Calculated properties

formula  space group  theory  N(E_F) [per eV per atom]
TbCo3Ga2  P6/mmm  r²SCAN  0.57
Sc₃NiIr₂  P3̄m1  r²SCAN  0.45